Compound	Case	Theory	Remark	ZPE-uncorrected reaction energy (electronic energies only) [eV]	Gibbs free energy change at 200 °C for gaseous reactants and products each at 1 bar [eV]	Gibbs free energy change at 300 °C for gaseous reactants and products each at 1 bar [eV]	Gibbs free energy change at 400 °C for gaseous reactants and products each at 1 bar [eV]
reaction Rh(acac)(cod)(g) + 63/4 O2(g) → Rh(s) + 11 CO2(g) + 2 CO(g) + 19/2 H2O(g)	acac: acetylacetonate, cod: 1,5-cyclooctadiene	r2SCAN+rVV10//rev-vdW-DF2	this method missed its lab check, putting depositions too far uphill	-61.69	-65.55	-66.38	-67.22
the reaction Mo(CH2CHCHCH2)3(g) + 6 N2H4(g) → Mo(s) + 12 HCN(g) + 15 H2(g)	-	r2SCAN+rVV10//rev-vdW-DF2	this method missed its lab check, putting depositions too far uphill	15.26	-2.17	-4.98	-7.82